{"formula": "α-GaN", "case": "Re replacing Ga (ReGa), charge 0", "xc": "r2SCAN", "average partial charge from Bader analysis of 3 nitrogen atoms 2.0 Å away from the defect center [e]": -1.52, "N Bader charge (one atom, 2.1 Å from the defect center) [e]": -1.52, "N Bader charge (one atom, 3.0 Å from the defect center) [e]": -1.61, "average partial charge from Bader analysis of 3 gallium atoms 3.1 Å away from the defect center [e]": 1.61, "average partial charge from Bader analysis of 6 gallium atoms 3.2 Å away from the defect center [e]": 1.60, "average partial charge from Bader analysis of 2 gallium atoms 3.3 Å away from the defect center [e]": 1.61}
{"formula": "pristine Al(111)", "case": "N atom (bonded to 2 C and Hf, and to Al of the surface) of intact adsorbed HfCp(NMe2)3, coverage 0.91 per nm²", "xc": "r2SCAN on r2SCAN+rVV10 geometries", "remark": "the hole is probably overscreened in this small cell", "Bader charge on N in the core-hole state, including the charge of the hole [e]": -1.29, "ΔN_Bader of the adsorbate (core-hole state minus ground state, overestimates charge transfer)": 0.42}
{"formula": "cubic Y₂O₃", "case": "N–vacancy complex (NO–VY), charge +2, on the Y site with 6 O at 2.25 to 2.33 Å, atom: N with 2 O at 1.27 Å and 2 Y at 3.10 to 3.13 Å, part of the defect", "xc": "r2SCAN", "QTAIM atomic charge of N in the ground state [e]": 0.57}
{"formula": "hydroxylated wurtzite ZnO(0001), with 5.6 bridging OH per nm²", "case": "N atom (in H3N2; bonded to 2 H and N, and to Zn of the surface; donating an H bond to O) of the adsorbed product of the step OH* + N2H4 → NHNH2* + H2O, coverage 0.92 per nm²", "xc": "r2SCAN on r2SCAN+rVV10 geometries", "remark": "the slab has an unscreened polarization field; the product may have lower forms", "Q_Bader of N (ground state) [e]": -0.91, "Bader charge on N in the core-hole state, including the charge of the hole [e]": -0.98, "ΔN_Bader of the adsorbate (core-hole state minus ground state, overestimates charge transfer)": 0.35}
{"formula": "one additional N atom incorporated in an amorphous Ru₈₀P₂₀ matrix", "case": "in one cell, at the highest saddle of the easiest endless path, with nearby atoms Ru 1.87, Ru 1.89, Ru 1.93 Å away", "xc": "r2SCAN", "remark": "a learned potential made the glass", "Bader charge on N [e]": -0.95, "estimated nitrogen partial volume v_N [Å3]": 10.3, "Δr_max over all host atoms (found for Ru) [Å]": 0.56}
{"formula": "wurtzite AlN", "sg": "P63mc", "case": "Sc on Al's site next to a vacancy of N, charge +3, atom: N with 3 Al at 1.88 to 1.89 Å and 1 Sc at 2.00 Å, 2.0 Å from the defect", "xc": "r2SCAN", "QTAIM atomic charge of N in the ground state [e]": -2.19, "Bader charge difference Δq of N (defective minus pristine crystal) [e]": 0.21}
{"formula": "bare monoclinic HfO2(001)", "case": "N atom (bonded to H and 2 Si; donating an H bond to O) of intact adsorbed SiMe3(NHSiMe3), coverage 0.95 per nm²", "xc": "r2SCAN on r2SCAN+rVV10 geometries", "remark": "the surface is metastable, as it has a lower form; at best metastable, as a reacted form is lower; a bond of the surface opens", "Q_Bader of N (ground state) [e]": -2.03, "Bader charge on N in the core-hole state, including the charge of the hole [e]": -1.58, "ΔN_Bader of the adsorbate (core-hole state minus ground state, overestimates charge transfer)": 0.13}
{"formula": "bare C54-TiSi2(001)", "case": "N atom (bonded to 2 C and Hf; one of 2 alike) of intact adsorbed Hf(NEtMe)4, coverage 0.64 per nm²", "xc": "r2SCAN on r2SCAN+rVV10 geometries", "remark": "the thin slab distorts; the surface is metastable, as it has a lower form; the hole is probably overscreened in this small cell; a charge-transfer final state, so the main line may lie higher", "Bader charge on N in the core-hole state, including the charge of the hole [e]": -1.18, "ΔN_Bader of the adsorbate (core-hole state minus ground state, overestimates charge transfer)": 0.60}
{"formula": "clean m-ZrO₂(1̄11)", "case": "N atom (bonded to H, N and C) of intact adsorbed benzotriazole, coverage 0.75 per nm²", "xc": "r2SCAN on r2SCAN+rVV10 geometries", "Q_Bader of N (ground state) [e]": -0.82, "Bader charge on N in the core-hole state, including the charge of the hole [e]": -0.94, "ΔN_Bader of the adsorbate (core-hole state minus ground state, overestimates charge transfer)": 0.16}
{"formula": "hydroxylated hexagonal La₂O₃(0001) (10.0 OH/nm²)", "case": "N atom (in C8H20N2OTa; bonded to C and Ta; accepting an H bond from O) of the adsorbed product of the step O-Ta(NtBu)(NEt2)2* + H2O → O-Ta(NtBu)(NEt2)(OH)* + HNEt2 (earlier: Ta(NtBu)(NEt2)3 binds at O-H and loses NEt2 as HNEt2), coverage 0.83 per nm²", "xc": "r2SCAN on r2SCAN+rVV10 geometries", "remark": "one of several forms of this termination; the surface is metastable, as it has a lower form; the product may have lower forms", "Q_Bader of N (ground state) [e]": -1.36}
{"formula": "Si(100)-(2×1) with the dangling bond of every dimer atom saturated by one H", "case": "N atom (in C5H12CuNO; bonded to 3 C and Cu) of the adsorbed product of the step Si-H* + Cu(dmap)2 → Si-Cu(dmap)* + Hdmap (dmap = 1-dimethylamino-2-propoxo), coverage 0.85 per nm²", "xc": "r2SCAN on r2SCAN+rVV10 geometries", "remark": "the product may have lower forms", "Q_Bader of N (ground state) [e]": -1.11, "Bader charge on N in the core-hole state, including the charge of the hole [e]": -1.14, "ΔN_Bader of the adsorbate (core-hole state minus ground state, overestimates charge transfer)": 0.32}
{"formula": "pristine Cu(111)", "case": "N atom (bonded to 2 C and Si, and to Cu of the surface; one of 2 alike) of intact adsorbed SiMe(NMe2)3, coverage 1.14 per nm²", "xc": "r2SCAN on r2SCAN+rVV10 geometries", "Q_Bader of N (ground state) [e]": -1.46}